DFT results

Q: What does r2SCAN+D3(BJ) give for Sc₆Se₂S₃ (C2/m) (remark: doubtful: it includes the strain energy of another functional's geometry)?
A: The E_f is -1.9 eV/atom.

Task: estimate the PBEsol result for RbKH₂I₄ (I422).
Answer: direction-averaged hole mass mh (harmonic mean) 0.731 m_e, shear modulus (VRH average) 5.26 GPa, Hill-averaged Young's modulus 13.51 GPa, highest zone-center phonon frequency of the computed cell 942.7 1/cm, energy relative to the composition-weighted average of KHI₂ and RbHI₂ in their I4/mcm forms 2.020 meV atom⁻¹ and VRH Poisson's ratio 0.284

Task: estimate the r2SCAN+SOC result for the point defect Sc_Ta in A15 Ta₃Au (doped with 16.7% scandium).
Answer: density of states N(E) averaged over approximately EF ± 0.4 eV 0.789 states/eV per atom

Task: estimate the PBEsol result for the point defect O_N (next to 6 Ta) in Ta₂Nb₂CN₃ (P3̄m1) (doped with 16.7% oxygen).
Answer: density of states N(E) averaged over approximately EF ± 0.4 eV 0.387 states/eV per atom

Q: What does HSE06 give for the point defect W_Ta in L21 TaCo₂Al (substitution level 1/8)?
A: The density of states N(E) averaged over approximately EF ± 0.4 eV is 0.153 states/eV per atom, the spin polarization near EF is 64.45 %, the total spin magnetic moment of the cell is 17 Bohr magnetons and the largest on-site spin moment is 1.423 Bohr magnetons.

Task: estimate the HSE06 result for MnPt₂Zn₈(010) (Immm) (3.5 Å slab) (remark: not the ground state).
Answer: density of states N(E) averaged over approximately EF ± 0.2 eV 0.424 states/eV per atom and largest on-site spin moment 4.585 Bohr magnetons

Q: What does HSE06+D3 give for a 2D form of La₂PbI₂ (R3̄m) (thickness of 2 layers)?
A: The computed lowest direct band-gap energy E_dir is 0.830 eV.

Task: estimate the r2SCAN+SOC result for Ti substituting for Hf in Hf3N (R-3c) (1 in 24).
Answer: density of states N(E) averaged over approximately EF ± 0.4 eV 0.603 states/eV per atom

Task: estimate the PBEsol result for the point defect V_Se (q = 0) in a sheet of Hf₅S₈Se₂ (30-atom supercell).
Answer: E_vac − EF 4.9 eV

Q: What does LDA give for the point defect V_S (q = 0) (site 1 of 2) in Cd₂OS (Cm) (32-atom simulation cell, with respect to the elemental phases) (remark: doubtful: it includes the strain energy of another functional's geometry)?
A: The E_form is 2.6 eV.

Task: estimate the HSE06 result for the point defect S_Br (q = 0) in NaSO₂Br (P2₁/m) (30-atom supercell) (remark: doubtful).
Answer: computed max. energy gap near EF 1.902 eV

Task: estimate the PBEsol result for FePt₉Cu₂ (P4/mmm) (remark: not the ground state).
Answer: density of states N(E) averaged over approximately EF ± 0.4 eV 0.904 states/eV per atom, spin polarization near EF -10.97 % and largest on-site spin moment 3.196 Bohr magnetons

Task: estimate the PET-OMAD-S (machine-learned potential) result for Ta₄VGe₃(101) (I4/mcm) (11.1 Å slab).
Answer: surface energy γ 2.2 J m⁻²

Task: estimate the r²SCAN result for the point defect Nb_Hf (6-fold site) in Hf₃Si₂ (P4/mbm) (doped with 2.78% niobium).
Answer: density of states N(E) averaged over approximately EF ± 0.4 eV 0.604 states/eV per atom

Q: What does HSE06 give for a (101) slab of Mg₄GaSn (≈11-Å-thick layer, film plane {111} in the underlying cubic frame, outermost Mg exchanged for Cd) (remark: doubtful)?
A: The density of states N(E) averaged over approximately EF ± 0.2 eV is 0.377 states/eV per atom.

Q: What does optB88-vdW give for Nb5Au (P2/m)?
A: The computed bandgap is 0.0 eV.